potassium tetrafluorogallate in Pnma
functional: HSE
calculated Eg (direct): 8.02 eV
calculated Eg^SOC: 8.01 eV

Ge4Te2SeS in Fmm2
functional: HSE
calculated Eg (direct): 0.29 eV
calculated Eg^SOC: 0.10 eV
calculated minimum direct band gap with spin-orbit coupling: 0.25 eV

VMgF₆ in C2/m
functional: HSE
calculated Eg (direct): 3.32 eV

C28H34Cl4Cu2N4O2 in P1
functional: HSE
calculated Eg (direct): 2.88 eV